With DFT-r2SCAN, we obtain for LaNa3S3 [R-3] a hole effective mass m<sub>h</sub>* harmonically averaged over directions of 1.267 m₀ and a median optical excitation energy of 6.357 eV.

With GLLB-SC, we obtain for BaSF [C2/m] (remark: doubtful) a hole effective mass m<sub>h</sub>* harmonically averaged over directions of 2.991 m₀.

With HISS, we obtain for LiLa2FeO6 [R-3] (-0.75% uniaxial strain along [0001]) (remark: not the ground state) a hole effective mass m<sub>h</sub>* harmonically averaged over directions of 1.405 m₀ and a maximum local spin moment of 2.814 μ_B.

With GLLB-SC, we obtain for LiAgB<sub>2</sub>S<sub>4</sub> [I-4] (sheared by +2.25% between the [110] and [001] axes) (remark: doubtful) a hole effective mass m<sub>h</sub>* harmonically averaged over directions of 1.169 m₀.

Calculations on CsCdInCl<sub>6</sub> [P312] with DFT-r2SCAN (remark: doubtful) yield a hole effective mass m<sub>h</sub>* harmonically averaged over directions of 8.604 m₀.

Calculations on La4SnPbO10 [P2/m] (+4.5% uniaxial strain along [010]) with DFT-PBEsol yield a hole effective mass m<sub>h</sub>* harmonically averaged over directions of 1.851 m₀, a total energy per atom referenced to zero strain of 17.76 meV per atom and a longitudinal stress in uniaxial tension (+) or compression (−) of 9.192 GPa.

With DFT-PBEsol, we obtain for strontium orthovanadate [C2] ((001)-plane biaxial strain: -1.6%) (remark: doubtful) a hole effective mass m<sub>h</sub>* harmonically averaged over directions of 1.886 m₀.

Calculations on W<sub>3</sub>MoO<sub>12</sub> [I4mm] with DFT-PBEsol (remark: doubtful) yield a hole effective mass m<sub>h</sub>* harmonically averaged over directions of 1.646 m₀.

Calculations on Zn<sub>2</sub>Cd<sub>2</sub>SSe<sub>2</sub>Te [Amm2] with DFT-PBEsol yield a hole effective mass m<sub>h</sub>* harmonically averaged over directions of 0.153 m₀.

Calculations on C<sub>4</sub>Cl<sub>6</sub> [C2/m] with vdW-DF3-opt1 yield a hole effective mass m<sub>h</sub>* harmonically averaged over directions of 1.834 m₀.

With DFT-r2SCAN, we obtain for strontium stannate [Imma] ((100)-plane biaxial strain: +2%) (remark: doubtful) a hole effective mass m<sub>h</sub>* harmonically averaged over directions of 1.556 m₀.

Calculations on Cs<sub>2</sub>CaZn<sub>2</sub>S<sub>4</sub> [C2/m] (uniaxially strained by -1% along [010]) with r²SCAN+D3(BJ)-ATM (remark: doubtful) yield a hole effective mass m<sub>h</sub>* harmonically averaged over directions of 0.860 m₀.

With r²SCAN+D3(BJ), we obtain for SO2 [Aea2] a hole effective mass m<sub>h</sub>* harmonically averaged over directions of 1.850 m₀.

Calculations on Li<sub>2</sub>MgCl<sub>4</sub> [Cmmm] with LAK (remark: doubtful) yield a hole effective mass m<sub>h</sub>* harmonically averaged over directions of 1.474 m₀.

With LMBJ, we obtain for CaMg<sub>5</sub>As<sub>4</sub> [P-3m1] a hole effective mass m<sub>h</sub>* harmonically averaged over directions of 0.308 m₀.

With DFT-PBEsol, we obtain for C6H28N6S6Pb2 [P-1] (remark: doubtful) a hole effective mass m<sub>h</sub>* harmonically averaged over directions of 2.286 m₀.

With r²SCAN+D3(BJ), we obtain for Sn<sub>2</sub>H<sub>2</sub>Cl<sub>4</sub> [P2<sub>1</sub>/c] (remark: doubtful) a hole effective mass m<sub>h</sub>* harmonically averaged over directions of 2.463 m₀.

Calculations on BaCuSeF [P4/nmm] (on the lattice of SrCuSeF) with r²SCAN+D3(BJ) yield a hole effective mass m<sub>h</sub>* harmonically averaged over directions of 0.683 m₀.

With DFT-PBEsol, we obtain for BeCd<sub>3</sub>S<sub>4</sub> [I-42m] (+2% [110] uniaxial strain, lateral dimensions fixed) a hole effective mass m<sub>h</sub>* harmonically averaged over directions of 0.376 m₀, a total energy per atom referenced to zero strain of 2.581 meV per atom and a longitudinal stress in uniaxial tension (+) or compression (−) of 2.131 GPa.

With r²SCAN+D4, we obtain for C<sub>2</sub>H<sub>12</sub>Ga<sub>2</sub>N<sub>2</sub> [P2<sub>1</sub>/c] (pressurized to 2 GPa) (remark: doubtful) a hole effective mass m<sub>h</sub>* harmonically averaged over directions of 2.172 m₀.

Calculations on GaAl<sub>5</sub>P<sub>4</sub>Sb<sub>2</sub> [Cm] with DFT-PBEsol yield a hole effective mass m<sub>h</sub>* harmonically averaged over directions of 0.282 m₀.

With DFT-r2SCAN, we obtain for Sc4InAl2N7 [R-3m] a hole effective mass m<sub>h</sub>* harmonically averaged over directions of 0.654 m₀.

Calculations on BeZnSe<sub>2</sub> [Cm] (uniaxially strained by -0.8% along [010]) with DFT-r2SCAN yield a hole effective mass m<sub>h</sub>* harmonically averaged over directions of 0.372 m₀, a total energy per atom referenced to zero strain of 0.462 meV per atom and a longitudinal stress in uniaxial tension (+) or compression (−) of -0.855 GPa.

With r²SCAN+rVV10, we obtain for Sn3Ge3Cl16 [P1] (+1.5% uniaxial strain along [100]) a hole effective mass m<sub>h</sub>* harmonically averaged over directions of 1.229 m₀, a total energy per atom referenced to zero strain of 0.519 meV per atom and a longitudinal stress in uniaxial tension (+) or compression (−) of 0.425 GPa.

Calculations on In2Ge2O7 [Fd-3m] (-1.5% biaxial strain in the (111) plane) with DFT-r2SCAN yield a hole effective mass m<sub>h</sub>* harmonically averaged over directions of 1.882 m₀, a total energy per atom referenced to zero strain of 5.339 meV per atom and a mean biaxial stress (tension positive) of -5.150 GPa.

Calculations on Ga<sub>4</sub>Al<sub>3</sub>InAs<sub>6</sub>Sb<sub>2</sub> [Cm] (uniaxially strained by +1.2% along [100]) with DFT-r2SCAN yield a hole effective mass m<sub>h</sub>* harmonically averaged over directions of 0.142 m₀, a total energy per atom referenced to zero strain of 1.111 meV per atom and a longitudinal stress in uniaxial tension (+) or compression (−) of 1.245 GPa.

Calculations on C<sub>14</sub>H<sub>8</sub>Hg<sub>2</sub>I<sub>4</sub>S<sub>6</sub> [P-1] ((001)-plane biaxial strain: +0.75%) with rVV10 (remark: doubtful) yield a hole effective mass m<sub>h</sub>* harmonically averaged over directions of 1.632 m₀.

Calculations on Li4CdN2 [C2/m] (-1.2% biaxial strain in the (0001) plane) with DFT-PBEsol yield a hole effective mass m<sub>h</sub>* harmonically averaged over directions of 1.165 m₀, a median optical excitation energy of 3.552 eV, a total energy per atom referenced to zero strain of 1.761 meV per atom and a mean biaxial stress (tension positive) of -1.791 GPa.

With DFT-PBEsol, we obtain for ZnMn<sub>2</sub>TiO<sub>6</sub> [R3] ((0001)-plane biaxial strain: -0.75%) a hole effective mass m<sub>h</sub>* harmonically averaged over directions of 1.038 m₀, a maximum local spin moment of 3.730 μ_B, a total energy per atom referenced to zero strain of 1.201 meV per atom and a mean biaxial stress (tension positive) of -2.630 GPa.

Calculations on Fr4NaAg3S4 [C2/m] with DFT-r2SCAN yield a hole effective mass m<sub>h</sub>* harmonically averaged over directions of 1.239 m₀.

Calculations on C<sub>18</sub>H<sub>4</sub>I<sub>4</sub>N<sub>4</sub>S<sub>4</sub> [P-1] (pressurized to 2 GPa) with r²SCAN+rVV10 yield a hole effective mass m<sub>h</sub>* harmonically averaged over directions of 2.008 m₀.

Calculations on Cu<sub>4</sub>In<sub>4</sub>Se<sub>7</sub>S [Imm2] with AK13 yield a hole effective mass m<sub>h</sub>* harmonically averaged over directions of 0.324 m₀.